[PBE] HfZrO4 (hafnium zirconate) (P21/c, no. 14) (remark: doubtful: it includes the strain energy of another functional's geometry): energy relative to the P21 phase = 32.15 meV atom⁻¹
[BKS (force field)] SiO2 (silicon(IV) oxide) (I41/amd, no. 141): energy relative to the P21 phase = -158.2 meV atom⁻¹